DFT results

amorphous InGaZnO4 quenched at 3 K/ps, O atom (bonded to 1 In, 1 Ga and 1 Zn; 2.61 Å from the defect) at interstitial H (charge -1; as a hydroxyl; nearest metals Zn at 2.2 Å, In at 2.6 Å, Ga at 2.6 Å, In at 2.7 Å and In at 2.8 Å)
functional: HSE06 on r2SCAN geometries
remark: such values missed their lab check; a learned potential made the glass; metals trap two of the electrons, and in HSE06 such forms are almost never as stable as charge +1; includes a lasting rearrangement of the glass
¹⁷O C_Q: 5.05 MHz